SevenNet-l3i5 (machine-learned potential) gives PbSnSTe (C2/m) a B<sub>0</sub> of 44 GPa.
MACE-MPA-0 (machine-learned potential) predicts that Ag2HgSiOTe3 (Cm) has a lowest zone-centre optic mode frequency (negative when imaginary) of 23.47 1/cm.
PET-OMAD-S (machine-learned potential) gives HgCd<sub>4</sub>Se<sub>5</sub> (I-4) an E<sub>form</sub> of -0.49 eV atom⁻¹.
PBEsol predicts that LaLu3O6 (Pmn21) has a direction-averaged optical dielectric constant of 5.051 and a polarization-averaged long-wavelength refractive index of 2.247.
PBEsol gives CaBiS<sub>2</sub>Br (C2/m) ((010) plane strained biaxially by +3%) (remark: without LO-TO splitting) a highest phonon wavenumber at q = 0 (without LO–TO splitting) of 290 1/cm.
PBEsol gives FeCu<sub>5</sub>Pt<sub>2</sub> (I4/mmm) (remark: not the ground state) a B<sub>0</sub> of 200 GPa.
HSEsol predicts that Al<sub>2</sub>WMo (P4mm) has a V/N of 15.0 Å^3/atom.
r2SCAN gives Pd<sub>2</sub>CuAgSn<sub>8</sub> (I4/mmm) an E<sub>form</sub> of -0.11 eV atom⁻¹.